InPtLa (10-10) in P-62m, #189, slab thickness = 20.2 Å by PBE -> E_vac − EF 2.93 eV